Er3Cu2Ga3 (space group Cmcm, #63) | DFT-r2SCAN | calculated density 9.01 g/cc | energy relative to competing phases 20 meV atom⁻¹ | DOS at EF 0.48 per eV per atom
GaAl2P3 (space group P3m1, #156), temperature: 300 | r2SCAN+rVV10 | lattice thermal conductivity along [001] at 300 K obtained by solving the BTE with r2SCAN force constants 37.64 W/m-K
Hf3AlC2 MAX phase | r2SCAN+rVV10 | net magnetization 0.0 μB per atom
Sr3Hf2O7 (space group Ccce, #68) | DFT-HSE06 | calculated band gap 5.8 eV
Li2GeTe3 (space group Cmc21, #36) | DFT-HSE06 | calculated direct band gap 1.84 eV
(001)-oriented Zr6Co2N surface (space group P21/c, #14), no spin | DFT-r2SCAN | work function 3.3 eV
chalcopyrite CdSiAs2 (space group I-42d, #122) | DFT-r2SCAN | Debye velocity vD 2.90 km s⁻¹ | maximum speed of sound in any direction 5.08 km s⁻¹ | minimum sound velocity over all directions 2.03 km s⁻¹ | polycrystalline specific acoustic impedance ρv_L 24.0 MRayl | Cahill minimum thermal conductivity κ_min at 300 K 0.63 W/m-K
Sr4Ag3Zn (space group Pmm2, #25) | DFT-r2SCAN | lowest plasma energy Ep over electric-field directions 3.00 eV | ratio of the second-largest to the largest principal plasma energy 0.80 | solar absorptance of a flat surface 31 % | luminous transmittance in daylight (200 nm film) 0.00 % | −Re(ε)/Im(ε) at a wavelength of 555 nm 1.13 | reflectance R at λ = 555 nm 65 %
Sr5Hg2 (space group C2/c, #15) | DFT-r2SCAN | net magnetization 0.2 μB per atom
La3SnO2 (space group I4/mmm) | DFT-r2SCAN | ratio of the second-largest to the largest principal plasma energy 1 | solar absorptance of a flat surface 58 % | luminous transmittance in daylight (200 nm film) 0.00 % | −Re(ε)/Im(ε) at a wavelength of 555 nm 0.00 | reflectance R at λ = 555 nm 41 % | difference in reflectivity between polarization directions at a wavelength of 555 nm 3 points
Ba3ZnGa (space group Cmcm, #63) | r2SCAN+rVV10 | E_f -0.3 eV/atom
CuMn2O6 (space group P-31m, #162) | r2SCAN+U | max. atomic moment 2.52 μB | saturation magnetisation μ_0M_s 0.41 T | absolute value of the spin polarization at EF 100 % | min(E_non-FM) − EFM -67 meV per magnetic atom
ZnZrN2 (space group Pna21) | DFT-r2SCAN | shear modulus of elasticity 44 GPa | E 120 GPa
(0001)-oriented Y3N2 surface (space group R-3m, #166) | r2SCAN+rVV10 | specific surface energy 1.2 J/m^2
Ba4HfAs4 (space group P42/nmc, #137) | DD-RSH-CAM with spin-orbit coupling | calculated band gap 1.4 eV
ordered Ga0.5Al0.5N (space group Pna21, #33) | G₀W₀@r2SCAN (with r2SCAN's spin-orbit coupling added) | calculated G0W0+SOC direct band gap 4.89 eV | calculated difference between the direct and fundamental band gaps (G0W0+SOC) 0.00 eV